r2SCAN+rVV10 run on C6H2PO2F5 (P21) finished: electron density of states mass = 9.4 m_e, effective density of conduction states at 300 K = 7.2e+20 per cm³, distance to the next conduction band = 0.00 eV, hole mass = 5.5 m_e, hole density of states mass = 6.4 m_e, effective density of valence states at 300 K = 4.1e+20 per cm³
r2SCAN+rVV10 run on monoclinic rubidium terbium holmium telluride Rb2TbHoTe4 (P2/m) finished: electron density of states mass = 1.2 m_e, effective density of conduction states at 300 K = 3.2e+19 per cm³, distance to the next conduction band = 0.01 eV, hole mass = 0.52 m_e, hole density of states mass = 1.0 m_e, effective density of valence states at 300 K = 2.7e+19 per cm³
DFT-r2SCAN run on monoclinic sodium silver fluoride Na2AgF6 (P21/c) finished: electron density of states mass = 21 m_e, effective density of conduction states at 300 K = 2.4e+21 per cm³, distance to the next conduction band of its spin = 0.00 eV, hole density of states mass = 25 m_e, effective density of valence states at 300 K = 3.2e+21 per cm³, distance to the next valence band of its spin = 0.00 eV
r2SCAN+rVV10 run on monoclinic copper cadmium chloride CuCdCl4 (C2/c) finished: electron density of states mass = 30 m_e, effective density of conduction states at 300 K = 4e+21 per cm³, distance to the next conduction band of its spin = 0.00 eV, hole mass = 4.3 m_e, hole mass within layers = 3.0 m_e, hole density of states mass = 6.0 m_e
r2SCAN+rVV10 run on orthorhombic rubidium potassium calcium iodide RbK2CaI5 (Immm) finished: electron density of states mass = 0.39 m_e, effective density of conduction states at 300 K = 6.1e+18 per cm³, distance to the next conduction band = 0.46 eV, hole mass = 1.4 m_e, hole density of states mass = 5.4 m_e, effective density of valence states at 300 K = 3.2e+20 per cm³
r2SCAN+rVV10 run on monoclinic C13H21NO3 (P21) finished: electron density of states mass = 14 m_e, effective density of conduction states at 300 K = 1.3e+21 per cm³, distance to the next conduction band = 0.00 eV, hole mass = 9.1 m_e, hole density of states mass = 7.1 m_e, effective density of valence states at 300 K = 4.7e+20 per cm³
r2SCAN+rVV10 run on monoclinic Sn3S2I2 (C2/m) finished: electron density of states mass = 0.27 m_e, effective density of conduction states at 300 K = 3.6e+18 per cm³, distance to the next conduction band = 0.82 eV, hole mass = 0.35 m_e, hole density of states mass = 0.54 m_e, effective density of valence states at 300 K = 1e+19 per cm³
r2SCAN+rVV10 run on orthorhombic manganese scandium indium telluride MnScInTe3 (Cmcm) finished: electron density of states mass = 5.6 m_e, effective density of conduction states at 300 K = 3.4e+20 per cm³, distance to the next conduction band of its spin = 0.00 eV, hole mass = 0.62 m_e, hole density of states mass = 1.4 m_e, effective density of valence states at 300 K = 4e+19 per cm³
r2SCAN+rVV10 run on tetragonal Tl2NbOCl5 (I4mm) finished: electron density of states mass = 2.0 m_e, effective density of conduction states at 300 K = 7e+19 per cm³, distance to the next conduction band = 1.43 eV, hole mass = 2.4 m_e, hole density of states mass = 3.8 m_e, effective density of valence states at 300 K = 1.8e+20 per cm³
r2SCAN+rVV10 run on tetragonal lanthanum copper chloride LaCuCl4 (I41/amd) finished: electron density of states mass = 36 m_e, effective density of conduction states at 300 K = 5.5e+21 per cm³, distance to the next conduction band = 0.00 eV, hole mass = 5.1 m_e, hole density of states mass = 13 m_e, effective density of valence states at 300 K = 1.2e+21 per cm³
r2SCAN+U run on rhombohedral potassium cobalt fluoride K6CoF8 (R-3m) finished: electron density of states mass = 0.55 m_e, effective density of conduction states at 300 K = 1e+19 per cm³, distance to the next conduction band of its spin = 0.07 eV, distance to the conduction bottom of the other spin = 0.07 eV, hole density of states mass = 26 m_e, effective density of valence states at 300 K = 3.4e+21 per cm³
r2SCAN+rVV10 run on orthorhombic cesium zinc iodide Cs2ZnI4 (Pnma) finished: electron density of states mass = 0.74 m_e, effective density of conduction states at 300 K = 1.6e+19 per cm³, distance to the next conduction band = 0.00 eV, hole mass = 1.0 m_e, hole density of states mass = 2.0 m_e, effective density of valence states at 300 K = 7.3e+19 per cm³
DFT-r2SCAN run on CsAcZnO3 (P21/m) finished: electron density of states mass = 0.43 m_e, effective density of conduction states at 300 K = 7.1e+18 per cm³, distance to the next conduction band = 1.67 eV, hole mass = 4.0 m_e, hole density of states mass = 7.9 m_e, effective density of valence states at 300 K = 5.5e+20 per cm³
r2SCAN+U+rVV10 run on monoclinic C6H13Cl2Fe2NO11 (Cc) finished: electron density of states mass = 20 m_e, effective density of conduction states at 300 K = 2.3e+21 per cm³, distance to the next conduction band of its spin = 0.00 eV, distance to the conduction bottom of the other spin = 0.05 eV, hole mass = 16 m_e, hole density of states mass = 7.0 m_e
r2SCAN+rVV10 run on cubic cesium lead tin chloride Cs4PbSn3Cl12 (Im-3m) finished: electron density of states mass = 0.90 m_e, effective density of conduction states at 300 K = 2.2e+19 per cm³, distance to the next conduction band = 0.00 eV, hole mass = 0.12 m_e, hole density of states mass = 0.12 m_e, effective density of valence states at 300 K = 9.8e+17 per cm³
DFT-r2SCAN run on PbBiSbO6 (P-31c) finished: electron density of states mass = 0.48 m_e, effective density of conduction states at 300 K = 8.4e+18 per cm³, distance to the next conduction band = 0.80 eV, hole mass = 0.72 m_e, hole density of states mass = 1.1 m_e, effective density of valence states at 300 K = 2.9e+19 per cm³
r2SCAN+U run on orthorhombic rubidium potassium chromium oxide RbK2CrO4 (Fmm2) finished: electron density of states mass = 5.2 m_e, effective density of conduction states at 300 K = 3e+20 per cm³, distance to the next conduction band of its spin = 0.87 eV, hole mass = 15 m_e, hole density of states mass = 13 m_e, effective density of valence states at 300 K = 1.2e+21 per cm³
DFT-r2SCAN run on YBiO2S (P3m1) finished: electron density of states mass = 2.0 m_e, effective density of conduction states at 300 K = 7.2e+19 per cm³, distance to the next conduction band = 1.62 eV, hole mass = 0.72 m_e, hole density of states mass = 0.92 m_e, effective density of valence states at 300 K = 2.2e+19 per cm³
DFT-r2SCAN run on rhombohedral sodium bismuth indium sulfide Na4BiIn3S8 (R-3m) finished: electron density of states mass = 0.75 m_e, effective density of conduction states at 300 K = 1.6e+19 per cm³, distance to the next conduction band = 0.00 eV, hole mass = 1.2 m_e, hole density of states mass = 4.7 m_e, effective density of valence states at 300 K = 2.5e+20 per cm³
DFT-r2SCAN run on monoclinic potassium dysprosium yttrium oxide K3DyY2O6 (C2/m) finished: electron density of states mass = 1.5 m_e, effective density of conduction states at 300 K = 4.8e+19 per cm³, distance to the next conduction band = 0.69 eV, hole mass = 2.3 m_e, hole density of states mass = 4.8 m_e, effective density of valence states at 300 K = 2.6e+20 per cm³
r2SCAN+rVV10 run on rhombohedral thallium scandium indium bromide Tl2ScInBr6 (R-3) finished: electron density of states mass = 0.97 m_e, effective density of conduction states at 300 K = 2.4e+19 per cm³, distance to the next conduction band = 0.23 eV, hole mass = 1.6 m_e, hole density of states mass = 3.5 m_e, effective density of valence states at 300 K = 1.6e+20 per cm³
r2SCAN+U run on Ba2Ti2F11 (P3221) finished: electron density of states mass = 20 m_e, effective density of conduction states at 300 K = 2.3e+21 per cm³, distance to the next conduction band of its spin = 0.00 eV, distance to the conduction bottom of the other spin = 1.34 eV, hole density of states mass = 16 m_e, effective density of valence states at 300 K = 1.5e+21 per cm³
DFT-r2SCAN run on orthorhombic barium vanadium oxide BaV2O6 (C222) finished: electron density of states mass = 4.1 m_e, effective density of conduction states at 300 K = 2.1e+20 per cm³, distance to the next conduction band = 0.04 eV, hole mass = 3.5 m_e, hole density of states mass = 4.3 m_e, effective density of valence states at 300 K = 2.2e+20 per cm³
DFT-r2SCAN run on tetragonal Am2GeMoO8 (I-4) finished: electron density of states mass = 1.4 m_e, effective density of conduction states at 300 K = 4.1e+19 per cm³, distance to the next conduction band of its spin = 0.32 eV, distance to the conduction bottom of the other spin = 0.92 eV, hole mass = 15 m_e, hole density of states mass = 9.6 m_e
DFT-r2SCAN run on PmF3 (I4/mmm) finished: electron density of states mass = 0.55 m_e, effective density of conduction states at 300 K = 1e+19 per cm³, distance to the next conduction band = 0.96 eV, hole mass = 8.2 m_e, hole density of states mass = 11 m_e, effective density of valence states at 300 K = 9e+20 per cm³
DFT-r2SCAN run on K2AsOF5 (I4mm) finished: electron density of states mass = 0.82 m_e, effective density of conduction states at 300 K = 1.9e+19 per cm³, distance to the next conduction band = 3.75 eV, hole mass = 7.4 m_e, hole density of states mass = 12 m_e, effective density of valence states at 300 K = 1e+21 per cm³
DFT-r2SCAN run on LiIn(CN2)2 (Pbcn) finished: electron density of states mass = 3.2 m_e, effective density of conduction states at 300 K = 1.5e+20 per cm³, distance to the next conduction band = 0.00 eV, hole mass = 1.5 m_e, hole density of states mass = 7.3 m_e, effective density of valence states at 300 K = 4.9e+20 per cm³
r2SCAN+rVV10 run on monoclinic C10H12MnN2O8S2 (P21/c) finished: electron density of states mass = 5.4 m_e, effective density of conduction states at 300 K = 3.2e+20 per cm³, distance to the next conduction band of its spin = 0.00 eV, distance to the conduction bottom of the other spin = 0.12 eV, hole mass = 28 m_e, hole density of states mass = 9.6 m_e
r2SCAN+U run on trigonal barium iron osmium oxide BaFeOsO6 (P312) finished: electron density of states mass = 3.7 m_e, effective density of conduction states at 300 K = 1.8e+20 per cm³, distance to the next conduction band of its spin = 0.54 eV, hole mass = 6.0 m_e, hole density of states mass = 7.2 m_e, effective density of valence states at 300 K = 4.9e+20 per cm³
r2SCAN+rVV10 run on C12H20N6O2 (P-1) finished: electron density of states mass = 3.2 m_e, effective density of conduction states at 300 K = 1.4e+20 per cm³, distance to the next conduction band = 0.46 eV, hole mass = 12 m_e, hole density of states mass = 11 m_e, effective density of valence states at 300 K = 8.8e+20 per cm³
r2SCAN+rVV10 run on C6H22B10Ge2 (P2/c) finished: electron density of states mass = 3.6 m_e, effective density of conduction states at 300 K = 1.7e+20 per cm³, distance to the next conduction band = 0.00 eV, hole mass = 5.3 m_e, hole density of states mass = 4.7 m_e, effective density of valence states at 300 K = 2.5e+20 per cm³
DFT-r2SCAN run on rhombohedral terbium holmium nitride TbHoN2 (R-3m) finished: electron density of states mass = 0.54 m_e, effective density of conduction states at 300 K = 1e+19 per cm³, hole mass = 0.46 m_e, hole density of states mass = 1.1 m_e, effective density of valence states at 300 K = 3e+19 per cm³, distance to the next valence band = 0.00 eV